Simulation summary

Hf(NH3)CpCl3 adsorbed on Hf/N-terminated HfN(100) was studied in rev-vdW-DF2 (remark: an adsorbate's ring lies on the surface, and has nearly left its metal), where its Hf–H bond distance in the adsorbate equals 2.09 Å, its C–H bond distance in the adsorbate equals 1.16 Å, its longest hafnium-chlorine bond length in the adsorbate equals 2.59 Å and its Hf–N bond distance in the adsorbate equals 2.42 Å.